DFT results

Formula & Space group & System & Theory & Remark & Result \\
\hline
Bi2 Ca1 O6 Ti1 & R3 & Sb-for-Bi substitution (3-fold site), 1 of 6 replaced & PET-OMat-S+D3(BJ) (machine-learned potential) & - & substitution energy 0.05 eV \\
RbGaPH & P3m1 & Ba substituting for Rb, 1 in 9 & hybrid DFT (HSE06) & - & calculated largest E$_{g}$ near the Fermi energy 2.115 eV; calculated energy gap between occupied and unoccupied states 0.000 eV \\
Zr4FeNiAs2 & Pm & - & DFT (r2SCAN) & - & calculated VBM–CBM gap 0.00 eV \\
PtNi2Ga & I-4m2 & neutral Ga-on-Pt antisite, 32-atom cell, from the pure elements & hybrid DFT (HSE06) & doubtful: it includes the strain energy of another functional's geometry & E$_{f}$ -0.34 eV \\